| Formula | Symmetry | Theory | Incompressibility [GPa] |
|---|---|---|---|
| MgCo7B16O32 | #5 | r²SCAN+U | 191 |
| MnFe3Co4 | #229 | DFT (r2SCAN) | 203 |
| α-gallium germanium telluride | - | r²SCAN+D4 | 31 |
| YCrB4 | #55 | DFT (r2SCAN) | 203 |
| Tl2MnCl4 | I4/mmm | r²SCAN+rVV10 | 31 |
| CuSbTe | #12 | r²SCAN+rVV10 | 45 |
| Sr3Nb2O7 | Cmcm | DFT (r2SCAN) | 155 |
| ZnNi7Al16O32 | #8 | r²SCAN+U | 209 |